DFT results

DFT-r2SCAN run on AgZn2GaSe4 (I-42m) finished: rms thermal displacement of Se atoms parallel to c at 298 K = 0.107 Å, rms vibrational amplitude of selenium in a direction perpendicular to c at 298 K = 0.104 Å
r²SCAN + SOC run on KAg2PS4 (I-42m), holes finished: largest ratio of power factor to scattering time at 300 K = 10 ×10¹⁰ W/(m K² s), largest ratio of power factor to scattering time at 600 K = 27 ×10¹⁰ W/(m K² s), largest ratio of power factor to scattering time at 900 K = 41 ×10¹⁰ W/(m K² s)
r²SCAN+rVV10 run on Ga4GeSb2Te (I-42m) (remark: without LO-TO splitting) finished: ω_max(Γ) = 275 cm-1
r²SCAN + SOC run on BiSe2 (C2/m) (remark: The undoped crystal's own electrons and holes change the coefficient by 10 μV/K or more up to 10¹⁸ per cm³ at 600 K and up to 10¹⁹ at 900 K, and the second set's often at heavier doping and lower temperature too. Those values hang on the gap, and on giving electrons and holes the same relaxation time. r2SCAN usually makes a gap too narrow. HSE06 gives these bands a gap of 0.99 eV) finished: thermoelectric power of the undoped crystal along its lowest-resistivity direction at 600 K = -112 uV/K, thermoelectric power of the undoped crystal along its lowest-resistivity direction at 900 K = -94 uV/K, Seebeck coeff. (intrinsic, 2nd most conductive direction, 600 K) = -378 uV/K, Seebeck coeff. (intrinsic, 2nd most conductive direction, 900 K) = -288 uV/K, 600 K undoped thermopower along the axis of third-highest σ = -275 uV/K, 900 K undoped thermopower along the axis of third-highest σ = -19 uV/K
DFT-r2SCAN run on NiTiGe (Pnma) finished: pressure coefficient of the highest-frequency mode = 3.5 cm-1/GPa, γi of the highest-frequency mode = 1.92, minimum Grüneisen coefficient of vibrational modes with wavenumbers of at least 50 cm-1 = 1.2, bulk modulus of elasticity = 171 GPa
r²SCAN+U and HSE06 run on doubly ordered perovskite WNiYNaO6 (remark: signs depend on the cell's orientation) finished: piezoelectric charge coefficient d14 = 0.7 pC/N, piezoelectric charge coefficient d16 = 2.8 pC/N, piezoelectric charge coefficient d21 = 1.5 pC/N, piezoelectric charge coefficient d22 = 0.9 pC/N, piezoelectric charge coefficient d23 = 0.7 pC/N, piezoelectric charge coefficient d25 = -2.6 pC/N
DFT-r2SCAN run on Mn2LaAsN2 (P2_1/m) (remark: has imaginary modes) finished: lowest phonon frequency ω_min (imaginary shown as negative) = -418 cm-1
DFT-r2SCAN run on ThB4O8 (C2/c) finished: Th root mean square displacement (1D RMSD) at 298 K = 0.059 Å, B root mean square displacement (1D RMSD) at 298 K = 0.059 Å, O root mean square displacement (1D RMSD) at 298 K = 0.065 Å